Calculated properties

Within DFT-r2SCAN, ordered Ta0.5Nb0.5N (Pmm2) is found to have a density of states within about 0.2 eV of the Fermi energy of 0.039 states/eV per atom.
Within DFT (LDA), A15 V3Si (Pm-3n) (on the lattice of V3Ge) is found to have a density of states within about 0.2 eV of the Fermi energy of 1.550 states/eV per atom.
CsS2 (I4/mmm) was studied in revPBE, where its density of states within about 0.2 eV of the Fermi energy equals 1.867 states/eV per atom, its mean Fermi speed equals 1.365 10⁵ m/s, its directionally averaged bare plasma frequency equals 1.865 eV, its intraband plasma energy for polarisation parallel to the basal plane equals 1.298 eV, its intraband plasma frequency ωp (E ∥ c) equals 2.659 eV and its ρ0λ averaged over transport directions equals 22.07 10⁻¹⁶ Ω m².
Within PW91, InTe (Fm-3m) (-2% biaxial strain in the (111) plane) is found to have a density of states within about 0.2 eV of the Fermi energy of 0.446 states/eV per atom and a mean Fermi speed of 10.24 10⁵ m/s.
Within DFT-PBEsol, beta1-Cu3Al (Fm-3m) (at 10 GPa) is found to have a density of states within about 0.2 eV of the Fermi energy of 0.259 states/eV per atom, a mean Fermi speed of 11.82 10⁵ m/s, a directionally averaged bare plasma frequency of 9.332 eV and a ρ0λ averaged over transport directions of 6.830 10⁻¹⁶ Ω m².
Within WC, AgAl3 (I4/mmm) is found to have a density of states within about 0.2 eV of the Fermi energy of 0.328 states/eV per atom and a mean Fermi speed of 13.35 10⁵ m/s.
Within DFT-PBE, alpha-Sn (Fd-3m) (at 6 GPa) is found to have a density of states within about 0.2 eV of the Fermi energy of 0.028 states/eV per atom.
Within DFT-PBEsol, CuRu3 (P-6m2) (on the lattice of MoRu3) is found to have a density of states within about 0.2 eV of the Fermi energy of 0.746 states/eV per atom, a mean Fermi speed of 5.017 10⁵ m/s, a directionally averaged bare plasma frequency of 6.383 eV, an intraband plasma energy for polarisation parallel to the basal plane of 7.021 eV, an intraband plasma frequency ωp (E ∥ c) of 4.860 eV and a ρ0λ averaged over transport directions of 6.639 10⁻¹⁶ Ω m².